{"compound": "SiGeO4", "space_group": "P21/c", "method": "DFT (r2SCAN)", "average of the 6 shortest interatomic distances from the Si site [Å]": 1.793}
{"compound": "Se4 Si3", "space_group": "C2/m", "method": "DFT (r2SCAN)", "average of the 6 shortest interatomic distances from the Si site [Å]": 2.632}
{"compound": "S4 Se4 Si1 Sn3", "space_group": "P2/m", "method": "r²SCAN+D3(BJ)", "average of the 6 shortest interatomic distances from the Si site [Å]": 2.456}
{"compound": "Sc6SiC", "space_group": "P2/m", "method": "DFT (r2SCAN)", "average of the 6 shortest interatomic distances from the Si site [Å]": 2.660}